r2SCAN-D4 gives the ZIF built from Mg nodes and 2-CH3 linkers containing F in positions 4 and 5 a stiffness under even strain of 6.01 GPa and a density of 1.01 g/cm³.
PBE-D3 gives ZIF-type Zn MOF with linker position 2 occupied by F and both 4 and 5 by N a stiffness under even strain of 9.96 GPa, a static permittivity of 1.97 and a density of 0.933 g/cm³.
The DFT code (rVV10) predicts that CAN-type SiGeO4 with 2 S bridges has a stiffness under even strain of 24.1 GPa, a refractive index of 1.566 and a static permittivity of 4.26.